## Ga$_3$Ni$_2$La$_3$ (C2/m, monoclinic)
r2SCAN results
magnetic moment: 0.0 Bohr magnetons per atom